## process RhF2Cl(g) + e⁻ → RhFCl(g) + F⁺(g) + 2e⁻
ωB97M-V//ωB97X-D3(BJ) results
remark: not checked against measurements
thermochemical threshold energy at 0 K: 20.17 eV